Crystal  Symmetry  Functional  Real relative permittivity (n² − k²) at 633 nm  ε″(633 nm)
Ba2AlNpS6  Fm-3m  r2SCAN meta-GGA  5.9  3.2
NdRhIn5  P4/mmm  r2SCAN meta-GGA  0.52  26
Y9In3C2  P-3m1  r2SCAN meta-GGA  4.5  17
MnRuPdAl  F-43m  r2SCAN meta-GGA  4.9  18